DFT results

Crystal & System & Method & Remark & Result \\
\hline
monoclinic Ga2O3 (β phase, C2/m) with a substitutional In density of 9.5×10²⁰/cm³ (2.5% of the Ga lattice sites) & periodic array of neutral dopants, site beside 6 O, at the undoped r2SCAN lattice, no spin-orbit coupling & LAK on r2SCAN geometries & the same calculation in HSE06 missed its lab check & calculated ΔE_g on doping (host-like band edges) 0.020 eV \\
bare Pnma-NiSi(010) (shortest cell edge along b) & F atom (bonded to Mo, and to Si of the surface; one of 2 alike) of intact adsorbed MoF6, coverage 0.89 per nm² & r2SCAN ΔSCF on r2SCAN+rVV10 geometries & its lab check passed, but had no case like this; the thin slab distorts; the surface is metastable, as it has a lower form; partly dissociated, with a bond stretched by over 18%; at best metastable, as a reacted form is lower & F 1s core-level binding energy (CLBE, Fermi-level reference, aligned to one measured peak) 685.99 eV \\
ionization of the monoanion [Zn(OH)3(H2O)]⁻ to the dianion [Zn(OH)4]²⁻ and H⁺ in aqueous media & - & ωB97M-V/SMD//B3LYP-D4 with no outer waters and a literature proton hydration energy & this method missed its lab check; the method's mean absolute error on like measurements is 4.1 log units & −log K_a at 25 °C 15.2; standard-state reaction Gibbs free energy (25 °C) 86.8 kJ/mol \\
reaction Rh(CH2CHCHCH2)(Cp)* + O* → Rh(CH2CHCCH2)(Cp)* + OH* on Rh(111) & - & RPBE//rev-vdW-DF2 & this method puts whole depositions too far uphill & reaction energy relative to isolated adsorbed species, without coadsorbate interactions -0.32 eV \\